1. Sr₄CaTe₅ (space group I4/mmm, no. 139): DFT (r2SCAN) (remark: without LO-TO splitting) highest phonon wavenumber at q = 0 (without LO–TO splitting) 172 cm^-1
2. Mg5TiGa2 (space group C222): DFT (PBEsol) net magnetization 0.12 Bohr magnetons per atom
3. YNi₂In (space group P6₃/mmc, no. 194): PBEsol+DMFT largest long-lived d-shell local moment in the paramagnetic state 0.057 μ_B, maximum equal-time d-shell moment 0.983 μ_B, quasiparticle mass enhancement 1.207
4. TaRu₂Al₃ (space group P4mm, no. 99): hybrid DFT (HSE06) (remark: doubtful: it includes the strain energy of another functional's geometry) formation energy per atom -0.72 eV per atom
5. CsZnP (space group P-6m2, no. 187): MACE-MPA-0+D3(BJ) (machine-learned potential) Hill shear modulus 22.78 GPa, modulus of elasticity (Hill average) 55.66 GPa, elastic stiffness constant C11 98.19 GPa, elastic stiffness constant C12 38.32 GPa, elastic stiffness constant C13 12.23 GPa, elastic stiffness constant C33 32.77 GPa
6. D022 TaNi3 (space group I4/mmm): DFT (r2SCAN) electronic DOS in a window of about ±0.2 eV centered on the Fermi energy 0.364 states/eV per atom, mean magnitude of the group velocity on the Fermi surface 4.528 10⁵ m/s
7. K2MgH3F (space group Immm), at 6 GPa: DFT (r2SCAN) longest F bond length in the first coordination shell 1.963 Å, volumetric strain -13.84 %
8. HfMoGe₂ (space group R-3m, no. 166): PET-MAD-S 1.6 (machine-learned potential) atomic volume 17.9 Å3/atom
9. AuPd₂ (space group Immm, no. 71): DFT (PBEsol) electronic DOS in a window of about ±0.2 eV centered on the Fermi energy 1.482 states/eV per atom, mean magnitude of the group velocity on the Fermi surface 2.776 10⁵ m/s, Hill shear modulus 44.64 GPa, modulus of elasticity (Hill average) 124.4 GPa, Poisson's ratio ν_H in the Hill approximation 0.393, longitudinal sound speed in the polycrystalline material 4.141 km s⁻¹
10. Hf₄AlSnC₂ (space group P-6m2, no. 187): DFT (r2SCAN) atomic volume 16.9 Å3/atom
11. K₂Li₂ThO₄ (space group C2/m, no. 12), -0.75% biaxial strain parallel to (001): DFT (PBEsol) minimum optical phonon frequency ω_min at the Γ point (imaginary modes negative) 83.80 cm^-1, relative permittivity ε_r (electronic contribution, averaged over directions) 3.238, zero-frequency electronic refractive index (directional average) 1.799
12. GaAs (space group P4/nmm, no. 129): rVV10 minimum optical phonon frequency ω_min at the Γ point (imaginary modes negative) 61.80 cm^-1